Simulation summary

At the HSE06 hybrid DFT level, the complex formed by Ga incorporated on the Al sublattice and Zn incorporated on the Al sublattice in α-Al₂O₃ in No. 167 (charge 0, spin 1/2, about C1 symmetry, nucleus: Zn with 5 O at 1.91 to 2.16 Å, part of the defect, 2.26 Å from the atom with the most spin) (remark: HSE06, which gave the structure, may spread the hole too far; the isotropic part lacks core polarization) shows a principal ⁶⁷Zn hyperfine value (smallest in size) of -17.3 MHz, a principal ⁶⁷Zn hyperfine value (middle in size) of -40.3 MHz and a principal ⁶⁷Zn hyperfine value (largest in size) of -43.9 MHz.